DFT results

At the HSE06 level, Be2GeSi7O18 [P1] (carriers: electrons) shows a minimum eigenvalue of the electron effective mass tensor at the HSE06 level of 0.55 m_e, a HSE06 electron effective mass along the heaviest direction of 0.83 m_e, an assured HSE06 electron DOS effective mass of 0.61 m_e, an n-type Fermi surface complexity factor Nv*K* from HSE06 of 1, an assured HSE06 conduction-band complexity factor of 1 and a smallest HSE06 direct gap between the first and second conduction bands near the band edge of 0.96 eV. At the HSE06 level, Ga2 O7 Si2 [P21/c] (carriers: electrons) shows a minimum eigenvalue of the electron effective mass tensor at the HSE06 level of 0.39 m_e, a HSE06 electron effective mass along the heaviest direction of 0.49 m_e, an assured HSE06 electron DOS effective mass of 0.43 m_e, an n-type Fermi surface complexity factor Nv*K* from HSE06 of 1, an assured HSE06 conduction-band complexity factor of 1 and a smallest HSE06 direct gap between the first and second conduction bands near the band edge of 1.66 eV. According to HSE06, Hf1 O8 Te3 [Ia-3] (carriers: electrons) has a minimum eigenvalue of the electron effective mass tensor at the HSE06 level of 1.05 m_e, a HSE06 electron effective mass along the heaviest direction of 1.05 m_e, an assured HSE06 electron DOS effective mass of 0.90 m_e, an n-type Fermi surface complexity factor Nv*K* from HSE06 of 0.8, an assured HSE06 conduction-band complexity factor of 0.8 and a smallest HSE06 direct gap between the first and second conduction bands near the band edge of 0.10 eV.